Simulation summary

Task: estimate the r2SCAN result for Sc3Zr (Pmmn).
Answer: atomic volume 24.3 Å^3/atom

Q: What does r2SCAN give for orthorhombic YGe3 (Cmcm)?
A: The atomic volume is 20.7 Å^3/atom.